First-principles data

Within r2SCAN, tetragonal Ag1 Cu2 In2 Ni1 Zr2 (P-4m2) is found to have a formation energy of -0.3 eV/atom.